DFT results

rSCAN predicts that Ga5P4As (No. 82) has a theoretical bandgap of 1.81 eV. Experimentally, GaP0.8As0.2 (alloy, F-43m) has a band gap of 2.06 eV (polycrystal, indirect, photovoltaic and luminescence).

r2SCAN+D3(BJ) gives a sheet of SnO2 (P-3m1) (2 layers) an electron affinity χ of 5.92 eV. Experiment gives SnO2 (P42/mnm) an electron affinity of 5 eV.

r2SCAN gives a neutral In vacancy in InGaP2 (P3m1) (36-atom cell, from the pure elements) a defect formation energy of 4.29 eV.

revPBE+D3(BJ) predicts that Ga-site Si in GaAl7 (No. 65) (1 in every 4 substituted) has a DOS within ~0.4 eV of EF of 0.379 states/eV per atom.